Crystal; Symmetry; Case; Method; Remark; Result
amorphous-phase Ga2O3; -; "O atom (bonded to 4 Ga; 2.34 Å from the defect) at an O vacancy (charge 0; the missing O was bonded to 3 Ga; nearest metals Ga at 1.4 Å, Ga at 1.7 Å, Ga at 2.5 Å, Ga at 3.3 Å and Ga at 3.4 Å)"; r²SCAN; "such values missed their lab check; a learned potential made the glass"; "¹⁷O NMR quadrupolar coupling parameter C_Q 2.59 MHz; EFG asymmetry parameter η 0.89"
monoclinic ZrO2; P21/c; N on O's site next to Sc on Zr's site, charge +1, spin 1/2, on the O site with 3 Zr at a mean 2.09 Å, about C1 symmetry, nucleus: Zr with 6 O at 2.06 to 2.27 Å and 1 N at 2.25 Å, 2.25 Å from the atom with the most spin; DD-PBE0 on HSE06 geometries; the isotropic part lacks core polarization; ⁹¹Zr anisotropic hyperfine coupling constant b (A∥ = a + 2b) 0.77 MHz
osmium adatom on ruthenium (10-10); -; -; GGA-PBEsol; "the same calculation in r2SCAN+rVV10 missed its lab check on metal adatoms; functionals disagree on its spin"; adsorption energy referenced to the isolated gas-phase atom (negative if bound) -7.793 eV
cubic AlAs; #216; primary Al recoil, 144-atom cell, T = 0 K, struck atom bound to 4 As atoms, initial momentum tilted about 3° from [100] and 53° from the direction of a bonding partner, As atom 4.3 Å forward along the recoil axis at a lateral offset of 1.8 Å; r2SCAN molecular dynamics; -; "max. KE of any other atom (E_PKA = 20.6 eV) 6.0 eV; max. KE of any other atom (E_PKA = 22.6 eV) 7.9 eV; max. KE of any other atom (E_PKA = 24.8 eV) 10.5 eV"
AlN; -; complex of oxygen on the nitrogen site and zirconium on the aluminum site, charge -1, spin 1/2, about Cs symmetry, nucleus: Zr with 1 O at 2.11 Å and 4 N at 2.11 to 2.80 Å, part of the defect and with the most spin; PBEsol on HSE06 geometries; "hardly checked against measurements for such a metal; the orbital term is left out, and may be large; the isotropic part lacks core polarization"; ⁹¹Zr anisotropic hyperfine coupling constant b (A∥ = a + 2b) 15.0 MHz
bare TiN(100) surface; -; "C atom (in C4H10N; bonded to 2 H, N and C; one of 2 alike) of the adsorbed product of the step Ta(NtBu)(NEt2)3 → Ta(NtBu)(NEt2)2* + NEt2*, adsorbed at an areal density of 0.86/nm²"; r2SCAN on r2SCAN+rVV10 geometries; "the product may have lower forms; the hole is probably overscreened in this small cell"; "Bader charge on core-ionised C, counting the hole's positive charge -0.70 e; adsorbate Bader electron gain in the core-hole state (overstates charge transfer) 0.57"
Ge(100)-2×1 with each dimer capped by one OH and one H and all OH aligned along one side of the row; -; etch step (*Ge)2(*GeH)Ge(OH) + HBr(g) → (*Ge)2(*GeH)GeBr + H2O(g) (HBr replacing OH), at the Ge that loses its 1.80 Å bond, starting from O at 1.80 Å and Ge at 2.44, 2.45, 2.52 Å, 1.28 nm² surface cell; HSE06-D3(BJ)//r2SCAN+rVV10 with a ωB97M-V cluster correction; "r2SCAN+rVV10 missed its lab check on barriers; a higher saddle may lie on the way; a proton is already shared or passed in the adsorbed state; the saddle covers only a later part of the step"; E_a (from the adsorbed state) 0.24 eV
MoP; P-6m2; dissolved Ni, rich limits set by the pure elements or spontaneous vacancies, ignoring other compounds; PBEsol on r2SCAN geometries; "the same calculation in r2SCAN missed its lab check; this route is in doubt"; "equilibrium activation energy Q for diffusion via P vacancies in the Mo-rich limit, measured from its lowest-energy site 3.54 eV; equilibrium E_a for P-vacancy-assisted diffusion from the ground-state site, P-rich 7.62 eV"